Computed values

[HSE06 hybrid DFT] monoclinic (P21/c) ZrO2 where Y and Ge occupy 6.25% and 3.12% of the cation sites and compensating vacancies occupy 1.56% of the O sites, fully relaxed, single Zr29Y2GeO63 SQS: mean static dielectric constant at fixed strain = 19.1, lowest eigenvalue of the clamped static dielectric tensor = 16.4, intermediate principal low-frequency dielectric constant at constant strain, ionic plus electronic = 19.6, largest principal static dielectric constant at fixed strain = 21.1
[r2SCAN meta-GGA] Ba-doped tetragonal (P42/nmc) Hf0.5Zr0.5O2 with Ba on 3.12% of cation sites and compensating vacancies on 1.56% of O sites, fully relaxed, single Zr16Hf15BaO63 SQS (remark: the same calculation in r2SCAN+rVV10 missed its lab check; the tetragonal cell is distorted, and is tetragonal only on average): mean static dielectric constant at fixed strain = 33.1, lowest eigenvalue of the clamped static dielectric tensor = 25.6, intermediate principal low-frequency dielectric constant at constant strain, ionic plus electronic = 34.2, largest principal static dielectric constant at fixed strain = 39.4
[r2SCAN+rVV10] tetragonal (P42/nmc) ZrO2 with Ti on 6.25% of the cation sites, clamped to the polar phase's (001) plane at 0% biaxial strain, in its own lowest orientation, one quasi-random Zr30Ti2O64 cell (remark: this method missed its lab check): mean static dielectric constant at fixed strain = 49.9, clamped out-of-plane static dielectric constant with the c axis lying in the film plane = 69.1, lowest eigenvalue of the clamped static dielectric tensor = 18.4, intermediate principal low-frequency dielectric constant at constant strain, ionic plus electronic = 53.0, largest principal static dielectric constant at fixed strain = 78.3
[r2SCAN meta-GGA] polar orthorhombic (Pca21) HfO2 with Ca on 3.12% of the cation sites and compensating vacancies on 1.56% of the O sites, (001) film at +2% biaxial strain, one quasi-random Hf31CaO63 cell (remark: not checked against measurements): mean static dielectric constant at fixed strain = 24.4, ε⊥ (static, normal to the film plane, fixed strain) = 25.4, one third of the trace of the optical dielectric tensor = 4.63, κ along the long axis a (static, fixed strain) = 20.4, constant-strain static dielectric constant, b-axis component = 27.4, static dielectric constant along the polar c axis at fixed strain = 25.4
[DFT (PBEsol)] polar orthorhombic (Pca21) Hf0.5Zr0.5O2 with Sc on 6.25% of the cation sites and compensating vacancies on 1.56% of the O sites, (111) film, +2% epitaxial strain, one Hf15Zr15Sc2O63 SQS supercell (remark: not checked against measurements): mean static dielectric constant at fixed strain = 27.3, ε⊥ (static, normal to the film plane, fixed strain) = 25.6, one third of the trace of the optical dielectric tensor = 5.26, κ along the long axis a (static, fixed strain) = 22.5, constant-strain static dielectric constant, b-axis component = 29.0, static dielectric constant along the polar c axis at fixed strain = 30.5
[r2SCAN+rVV10] silicon-doped tetragonal-phase HfO2 (P42/nmc), doping level 9.38% of cation sites, fully relaxed, single Hf29Si3O64 SQS (remark: this method missed its lab check; the tetragonal cell is distorted, and is tetragonal only on average): mean static dielectric constant at fixed strain = 30.7, lowest eigenvalue of the clamped static dielectric tensor = 17.7, intermediate principal low-frequency dielectric constant at constant strain, ionic plus electronic = 34.0, largest principal static dielectric constant at fixed strain = 40.3
[r2SCAN+rVV10 with PBEsol's Born charges and ε∞] Zr-substituted rutile TiO2 (1 Zr_Ti per 16-f.u. cell), stress-free, space group Fmmm, the ideal rutile cell's axes a ≤ b, single domain at 0 K and fixed strain (remark: this method missed its lab check; a very soft mode makes the permittivity uncertain along one axis; functionals disagree over twofold along one direction; functionals disagree on whether it's polar; its symmetry isn't settled; undoped rutile TiO2 comes out much too soft): average static dielectric constant = 2030, static κ along the a axis = 1760, static εr along b = 1760, εc(0) = 2580
[DFT-LDA] perovskite SrTiO3 with 1 substitutional Ca_Ti and 1 V_O in 4 formula units, lowest-energy ordering found, stress-free Cm structure, pseudocubic setting with a ≤ b ≤ c, clamped single-domain response at 0 K (remark: the same calculation in r2SCAN+rVV10 missed its lab check; the perovskite cell is partly reconstructed; the cell is polar, so this may be a frozen ferroelectric's response; omits the quantum motion that keeps real SrTiO3 non-polar): average static dielectric constant = 34.8, static κ along the a axis = 39.4, static εr along b = 48.8, εc(0) = 16.1